Compound & Space group & Case & Method & Remark & Surface formation energy [J/m2] \\
\hline
(100)-oriented In4GaAs2Bi3 surface & I-4m2 & 6.9-Å-thick slab & DFT (LDA) & doubtful: it includes the strain energy of another functional's geometry & 0.48 \\
(11-20)-oriented CaCd2As2 surface & P-3m1 & 8.9-Å-thick slab & PBE+D3(BJ) & doubtful: it includes the strain energy of another functional's geometry & 0.87 \\